- rhodium metal in Fm-3m, F trapped at a vacancy: r2SCAN+rVV10 on rescaled r2SCAN geometries (remark: not checked against measurements) log₁₀(N_vac/N_host) for a trapped F fraction of 0.5 at T = 100 °C -48.9, log₁₀(N_vac/N_host) for a trapped F fraction of 0.5 at T = 400 °C -28.1, log₁₀(N_vac/N_host) for a trapped F fraction of 0.5 at T = 800 °C -18.5
- nickel monoaluminide in Pm-3m, F trapped at a vacancy of Al: RPBE on rescaled r2SCAN geometries (remark: not checked against measurements; the lone vacancy reconstructs, with one Ni atom moved from its own site to a site of Al) log₁₀(N_vac/N_host) for a trapped F fraction of 0.5 at T = 100 °C -26.0, log₁₀(N_vac/N_host) for a trapped F fraction of 0.5 at T = 400 °C -14.6, log₁₀(N_vac/N_host) for a trapped F fraction of 0.5 at T = 800 °C -9.3